Task: estimate the PET-OMat-S (machine-learned potential) result for SiC in No. 194.
Answer: energy relative to the P63mc phase 787.2 meV/atom

Q: What does rSCAN give for MoN in F-43m (remark: doubtful: it includes the strain energy of another functional's geometry)?
A: The energy relative to the P63mc phase is 386.6 meV/atom.

Task: estimate the DFT-LDA result for SnS2 in No. 194 (remark: doubtful: it includes the strain energy of another functional's geometry).
Answer: energy relative to the P63mc phase 273.0 meV/atom

Q: What does MACE-MPA-0 (machine-learned potential) give for 15R-ZnS in No. 160?
A: The energy relative to the P63mc phase is 1.23 meV/atom.